We ran BEEF-vdW + harmonic transition-state theory on rescaled rev-vdW-DF2 geometries and vibrations on outward hopping of atomic H at the Mo(111) facet (9.7 H atoms per nm² adsorbed (5 per cell), weakest-bound atom only, from its most stable site no deeper than 2.15 Å to the most stable adsorption site, remaining H left on the surface, over-the-barrier only) (remark: not checked against measurements) and found that its log₁₀[k(200 °C)/s⁻¹] is 10.8, its log₁₀[k(300 °C)/s⁻¹] is 11.2 and its log₁₀[k(400 °C)/s⁻¹] is 11.5. When O diffusion toward the bulk at the W(110) surface (most weakly bound O adatom at a coverage of 5.3 atoms/nm² (3 per cell), the rest remaining adsorbed, from its most stable surface site to its most stable subsurface site within 2.15 Å of the surface) is calculated with r²SCAN+rVV10 + harmonic transition-state theory on rescaled rev-vdW-DF2 geometries and vibrations (remark: not checked against measurements; the saddle leads to a state with another adatom moved), the log₁₀[k(200 °C)/s⁻¹] is -34.1, the log₁₀[k(300 °C)/s⁻¹] is -25.9 and the log₁₀[k(400 °C)/s⁻¹] is -20.1. When N diffusion toward the bulk at the Cu(110) surface (1.8 N atoms per nm², from the lowest-energy adsorption site to the lowest-energy subsurface site at depth ≤ 2.15 Å) is calculated with rev-vdW-DF2 + harmonic transition-state theory (remark: this method missed its lab check), the log₁₀[k(200 °C)/s⁻¹] is 6.1, the log₁₀[k(300 °C)/s⁻¹] is 7.3 and the log₁₀[k(400 °C)/s⁻¹] is 8.1. When outward migration of nitrogen at the Ir(211) stepped surface (adsorbed nitrogen at 5.5 atoms per nm² (4 per cell), only the most loosely bound atom below the surface, moving from its most favorable site between 2.15 and 4.3 Å deep to the most favorable one at most 2.15 Å deep) is calculated with rev-vdW-DF2 + harmonic transition-state theory (remark: not checked against measurements), the log₁₀[k(200 °C)/s⁻¹] is -4.2, the log₁₀[k(300 °C)/s⁻¹] is -1.1 and the log₁₀[k(400 °C)/s⁻¹] is 1.0. When outward B diffusion at CoAl(110) (Al/Co termination) (1.5 B/nm², subsurface (≤ 2.15 Å deep) → surface, most stable site of each) is calculated with RPBE + harmonic transition-state theory on rescaled rev-vdW-DF2 geometries and vibrations (remark: not checked against measurements; run without spin, though it may be magnetic; a host atom moved far off its site), the log₁₀[k(200 °C)/s⁻¹] is 2.8, the log₁₀[k(300 °C)/s⁻¹] is 4.5 and the log₁₀[k(400 °C)/s⁻¹] is 5.7. We ran BEEF-vdW + harmonic transition-state theory on rescaled rev-vdW-DF2 geometries and vibrations on outward migration of carbon at the Rh(211) stepped surface (1.4 C/nm², subsurface (≤ 2.15 Å deep) → surface, most stable site of each) (remark: the same calculation in rev-vdW-DF2 missed its lab check) and found that its log₁₀[k(200 °C)/s⁻¹] is 4.9, its log₁₀[k(300 °C)/s⁻¹] is 6.3 and its log₁₀[k(400 °C)/s⁻¹] is 7.3. When the reaction Zn-O + H2O → Zn-OH + H-O of one molecule with one Zn-O bond in amorphous ZnSnO3 (at one 2.06 Å bond picked as typical, with the attacked Zn bonded to 4 O, and the leaving O to 3 Zn and 1 Sn at angles of 86°, 109° and 118° to the bond) is calculated with transition-state theory on r²SCAN+rVV10 (remark: not checked against measurements; a learned potential made the glass; other bonds change too; the search is unsure in glasses with a metal; includes the molecule's move from another atom, where it may react more easily; no tunnelling or back reaction), the common logarithm of the rate constant in s⁻¹ at T = 400 °C, given a molecule neighboring the bond is 11.0 and the common logarithm of the rate constant in s⁻¹ at T = 900 °C, given a molecule neighboring the bond is 12.0. We ran transition-state theory on r²SCAN+rVV10 on the reaction Hf-O + NH3 → Hf-NH2 + H-O of one molecule with one Hf-O bond in Hf2Si2O5N2 in non-crystalline form (one site picked for a low-lying product, d(Hf–O) = 1.96 Å, ∠Hf–O–Hf = 147°, attacked Hf bound to 6 O, leaving O to 2 Hf) (remark: not checked against measurements; a learned potential made the glass; other bonds change too; the search is unsure in glasses with a metal; includes the molecule's move from another atom, where it may react more easily; the attacked bond doesn't fully break; no tunnelling or back reaction) and found that its common logarithm of the rate constant in s⁻¹ at T = 400 °C, given a molecule neighboring the bond is 3.6 and its common logarithm of the rate constant in s⁻¹ at T = 900 °C, given a molecule neighboring the bond is 7.5. When inward diffusion of Cl into Si-terminated hexagonal MoSi2(10-11) (1.4 Cl atoms per nm², from the lowest-energy adsorption site to the lowest-energy subsurface site at depth ≤ 2.15 Å) is calculated with rev-vdW-DF2 + harmonic transition-state theory (remark: not checked against measurements; a lower route may have been missed; the saddle leads to a state with a displaced host atom), the log₁₀[k(200 °C)/s⁻¹] is -68.9, the log₁₀[k(300 °C)/s⁻¹] is -54.8 and the log₁₀[k(400 °C)/s⁻¹] is -44.9. We ran rev-vdW-DF2 + harmonic transition-state theory on inward diffusion of F on Ni-terminated δ-Ni2Si (100) (axis convention b < a < c, the least-bound F of an adlayer with θ(F) = 5.7 nm⁻² (3 per cell), other F atoms remaining on the surface, hop from the preferred adsorption site to the preferred site 0–2.15 Å deep) (remark: not checked against measurements; the saddle leads to a state with another adatom moved) and found that its log₁₀[k(200 °C)/s⁻¹] is -20.5, its log₁₀[k(300 °C)/s⁻¹] is -14.8 and its log₁₀[k(400 °C)/s⁻¹] is -10.7. When outward H diffusion at the (100) surface of ferromagnetic Ni (H coverage 1.8 nm⁻², lowest-energy subsurface site (depth ≤ 2.15 Å) → lowest-energy adsorption site, no tunneling correction) is calculated with BEEF-vdW + harmonic transition-state theory on rescaled rev-vdW-DF2 geometries and vibrations (remark: the same calculation in rev-vdW-DF2 missed its lab check), the log₁₀[k(200 °C)/s⁻¹] is 9.2, the log₁₀[k(300 °C)/s⁻¹] is 9.9 and the log₁₀[k(400 °C)/s⁻¹] is 10.4. When O diffusion toward the bulk at the Pd(111) surface (weakest-bound of 3 O adatoms per supercell (5.0 atoms/nm²), from its preferred subsurface site in the top 2.15 Å to its preferred site 2.15 to 4.3 Å below the surface, others still adsorbed) is calculated with RPBE + harmonic transition-state theory on rescaled rev-vdW-DF2 geometries and vibrations (remark: not checked against measurements), the log₁₀[k(200 °C)/s⁻¹] is -3.6, the log₁₀[k(300 °C)/s⁻¹] is -0.7 and the log₁₀[k(400 °C)/s⁻¹] is 1.3. When outward hopping of F at the Si termination of TaSi2(10-12) (4.9 F/nm² adlayer (5 per cell), initial state: weakest-bound atom at its most stable site up to 2.15 Å deep, final state: at its most stable surface site, others adsorbed throughout) is calculated with RPBE + harmonic transition-state theory on rescaled rev-vdW-DF2 geometries and vibrations (remark: not checked against measurements; a host atom moved far off its site), the log₁₀[k(200 °C)/s⁻¹] is 9.8, the log₁₀[k(300 °C)/s⁻¹] is 10.3 and the log₁₀[k(400 °C)/s⁻¹] is 10.7. When H diffusion toward the bulk at the Ru(10-10) surface (weakest-bound H adatom, 14.4/nm² coverage (10 per cell), rest still adsorbed on the surface, transfer from the most stable surface site to the most stable site at most 2.15 Å deep, no tunneling correction) is calculated with BEEF-vdW + harmonic transition-state theory on rescaled rev-vdW-DF2 geometries and vibrations (remark: not checked against measurements; the saddle leads to a state with another adatom moved), the log₁₀[k(200 °C)/s⁻¹] is 0.6, the log₁₀[k(300 °C)/s⁻¹] is 2.7 and the log₁₀[k(400 °C)/s⁻¹] is 4.3. We ran rev-vdW-DF2 + harmonic transition-state theory on inward diffusion of B at the Co/Si-terminated CoSi2(110) surface (1.2 B atoms/nm², from its most stable site on the surface to that up to 2.15 Å deep) (remark: not checked against measurements) and found that its log₁₀[k(200 °C)/s⁻¹] is 9.1, its log₁₀[k(300 °C)/s⁻¹] is 9.8 and its log₁₀[k(400 °C)/s⁻¹] is 10.3. We ran rev-vdW-DF2 + harmonic transition-state theory on oxygen in-diffusion at the Si/Ti-terminated C54-TiSi2(131) surface (axes a < b < c, the most weakly bound atom of an adsorbed layer of 9.5 O atoms/nm² (7 per cell), with the others left on the surface, from its most stable site on the surface to that up to 2.15 Å deep) (remark: not checked against measurements) and found that its log₁₀[k(200 °C)/s⁻¹] is 2.2, its log₁₀[k(300 °C)/s⁻¹] is 4.1 and its log₁₀[k(400 °C)/s⁻¹] is 5.4. When the reaction Si-O + HBr → Si-Br + H-O of one molecule with one Si-O bond in amorphous SiOCN with 11 at.% H (Si40O40N18C10H14 model) (one site chosen for a low-lying TS, d(Si–O) = 1.63 Å, ∠Si–O–Si = 156°, 4 O on the attacked Si, 2 Si on the leaving O) is calculated with transition-state theory on r²SCAN+rVV10 (remark: not checked against measurements; the glass is a bond-switching model; may be several orders of magnitude too high; no tunnelling or back reaction), the common logarithm of the rate constant in s⁻¹ at T = 25 °C, given a molecule neighboring the bond is -7.1 and the log10 of the rate in s⁻¹, normalized per bond, at the equilibrium gas loading for 1 bar and 25 °C is -7.1. When indiffusion of atomic phosphorus at the aluminum/scandium-terminated Al3Sc(111) surface (1.1 P atoms per nm², from the lowest-energy adsorption site to the lowest-energy subsurface site at depth ≤ 2.15 Å) is calculated with BEEF-vdW + harmonic transition-state theory on rescaled rev-vdW-DF2 geometries and vibrations (remark: not checked against measurements; the saddle leads to a state with a displaced host atom), the log₁₀[k(200 °C)/s⁻¹] is -6.4, the log₁₀[k(300 °C)/s⁻¹] is -3.0 and the log₁₀[k(400 °C)/s⁻¹] is -0.7. When indiffusion of atomic chlorine at the silicon/titanium-terminated Ti5Si3(0001) surface (chlorine at 2.1 atoms per nm², moving from its lowest energy minimum at depths up to 2.15 Å to its lowest at depths of 2.15 to 4.3 Å) is calculated with BEEF-vdW + harmonic transition-state theory on rescaled rev-vdW-DF2 geometries and vibrations (remark: not checked against measurements; run without spin, though it may be magnetic), the log₁₀[k(200 °C)/s⁻¹] is -18.5, the log₁₀[k(300 °C)/s⁻¹] is -13.0 and the log₁₀[k(400 °C)/s⁻¹] is -9.2. When outward diffusion of B at the Al-terminated Al3Ti(110) surface (1.4 B atoms/nm², from its most stable site 2.15 to 5 Å deep to that up to 2.15 Å deep) is calculated with RPBE + harmonic transition-state theory on rescaled rev-vdW-DF2 geometries and vibrations (remark: not checked against measurements), the log₁₀[k(200 °C)/s⁻¹] is 1.5, the log₁₀[k(300 °C)/s⁻¹] is 3.5 and the log₁₀[k(400 °C)/s⁻¹] is 4.9. We ran r²SCAN+rVV10 + harmonic transition-state theory on rescaled rev-vdW-DF2 geometries and vibrations on H ingress at the Si-terminated (011) face of PtSi (axes b < a < c, the most weakly bound atom of an adsorbed layer of 10.1 H atoms/nm² (8 per cell), with the others left on the surface, from its most stable site on the surface to that up to 2.37 Å deep, no tunneling) (remark: not checked against measurements; metastable, as a structure with two adatoms bonded lies lower) and found that its log₁₀[k(200 °C)/s⁻¹] is -2.9, its log₁₀[k(300 °C)/s⁻¹] is -0.2 and its log₁₀[k(400 °C)/s⁻¹] is 1.8. When the reaction Si-O + HCl → Si-Cl + H-O of one molecule with one Si-O bond in amorphous SiOₓ with x = 1.75 (modelled as Si40O70) (at one 1.62 Å bond picked as typical, with the attacked Si bonded to 3 O and 1 Si, and the leaving O to 2 Si at an angle of 156° to the bond) is calculated with transition-state theory on r²SCAN+rVV10 (remark: not checked against measurements; the glass is a bond-switching model; may be several orders of magnitude too high; rough, as the saddle's unstable mode wasn't resolved; no tunnelling or back reaction), the common logarithm of the rate constant in s⁻¹ at T = 25 °C, given a molecule neighboring the bond is -8.1 and the log10 of the rate in s⁻¹, normalized per bond, at the equilibrium gas loading for 1 bar and 25 °C is -31.5. When P ingress at the Si-terminated (10-12) face of NbSi2 (1.0 P atoms per nm², from the lowest-energy adsorption site to the lowest-energy subsurface site at depth ≤ 2.15 Å) is calculated with BEEF-vdW + harmonic transition-state theory on rescaled rev-vdW-DF2 geometries and vibrations (remark: not checked against measurements; the saddle leads to a state with a displaced host atom), the log₁₀[k(200 °C)/s⁻¹] is -26.5, the log₁₀[k(300 °C)/s⁻¹] is -19.7 and the log₁₀[k(400 °C)/s⁻¹] is -14.9. When F migration toward the surface in the N-terminated ε-phase TaN(10-11) slab (adsorbed fluorine at 4.8 atoms per nm² (4 per cell), only the most loosely bound atom below the surface, moving from its most favorable site between 2.15 and 4.3 Å deep to the most favorable one at most 2.15 Å deep) is calculated with BEEF-vdW + harmonic transition-state theory on rescaled rev-vdW-DF2 geometries and vibrations (remark: not checked against measurements; the saddle leads to a state with a displaced host atom), the log₁₀[k(200 °C)/s⁻¹] is 1.3, the log₁₀[k(300 °C)/s⁻¹] is 3.4 and the log₁₀[k(400 °C)/s⁻¹] is 4.8.